PBEsol+SOC gives a substitutional manganese impurity at the chromium site in sodium chromium hydride Na3CrH6 (R-3) (1 in 7) a net spin moment of the cell of 20 μB, a largest spin moment on one atom of 2.829 μB and a largest orbital moment on one atom, in size of 0.015 μB.

HSE06 gives a substitutional barium impurity at the strontium site (site 2 of 2) in strontium titanium ruthenium oxide Sr3Ti2RuO9 (P-3m1) (1 in 6) (remark: doubtful) a net spin moment of the cell of 0.000 μB and a largest spin moment on one atom of 1.517 μB.

rev-vdW-DF2 predicts that a substitutional cadmium impurity at the bismuth site in bismuth oxyselenide (I4/mmm) (1 in 10) (remark: doubtful: a missing or small moment may come from starting with too little spin, or none) has a net spin moment of the cell of 0.001 μB and a largest spin moment on one atom of 0.000 μB.

r2SCAN+rVV10 predicts that a substitutional selenium impurity at the chlorine site (next to 6 Cs) in Ag2Cs3Cl3Br2 (Fmmm) (1 in 9) has a net spin moment of the cell of 1 μB and a largest spin moment on one atom of 0.866 μB.

TASK gives a neutral Mg interstitial in MgFe2P2O8 (P1) (26-atom cell) a net spin moment of the cell of 14 μB and a largest spin moment on one atom of 3.688 μB.

r²SCAN gives a neutral vacancy on the actinium sublattice in actinium oxide (P-3m1) (30-atom cell) a net spin moment of the cell of 3 μB and a largest spin moment on one atom of 0.408 μB.

PBEsol gives a substitutional phosphorus impurity at the selenium site in Zn5MgS5Se (P3m1) (1 in 4) (remark: doubtful: the moment doesn't fit the electron count, so bands are partly filled on this k-mesh) a net spin moment of the cell of 0.556 μB and a largest spin moment on one atom of 0.146 μB.

r²SCAN predicts that a substitutional scandium impurity at the tungsten site (5-fold site) in alpha-W2La2O9 (1 in 4) has a net spin moment of the cell of 3 μB and a largest spin moment on one atom of 0.751 μB.

PBEsol gives neutral iron on the magnesium site in magnesium iron aluminum oxide MgFeAlO4 (Imma) (28-atom cell) a net spin moment of the cell of 0.000 μB and a largest spin moment on one atom of 3.858 μB.

r²SCAN gives a neutral vacancy on the tellurium sublattice in Mg2TeO5 (C2/c) (48-atom cell) a net spin moment of the cell of 6 μB and a largest spin moment on one atom of 1.163 μB.

PBEsol gives a neutral vacancy on the potassium sublattice in KBOC (R3m) (60-atom cell) (remark: doubtful: the cell isn't fully relaxed) a net spin moment of the cell of 0.095 μB and a largest spin moment on one atom of 0.152 μB.

r2SCAN+D4 gives a neutral vacancy on the phosphorus sublattice (site 6 of 6) in indium gallium aluminum phosphide InGaAl4P6 (P3m1) (36-atom cell) (remark: doubtful) a net spin moment of the cell of 1 μB.

WC gives a substitutional sodium impurity at the silicon site in stishovite (silica) (25% Na) a net spin moment of the cell of 3 μB and a largest spin moment on one atom of 0.545 μB.

r²SCAN gives a neutral vacancy on the strontium sublattice in SrBaSiO4 (P2_1/m) (28-atom cell) a net spin moment of the cell of 2 μB and a largest spin moment on one atom of 0.561 μB.

r2SCAN+D3(BJ)-ATM predicts that a neutral Al vacancy (site 1 of 2) in In5GaAl2As8 (Pm) (32-atom cell) (remark: doubtful: the moment doesn't fit the electron count, so bands are partly filled on this k-mesh) has a net spin moment of the cell of 0.857 μB and a largest spin moment on one atom of 0.220 μB.

PBEsol predicts that Nb substituting for Th in K2BaThS4 (P2/m) (1 in 4) has a net spin moment of the cell of 1 μB and a largest spin moment on one atom of 0.595 μB.